First-principles data

[PBE0-D3(BJ)//ωB97X-D3(BJ)] gas-phase dissociative electron attachment e⁻ + GeMe2(OMe) → GeMe2 + OCH3⁻ (remark: not checked against measurements; a structure keeps a stray imaginary mode): 0 K thermochemical threshold energy = 1.23 eV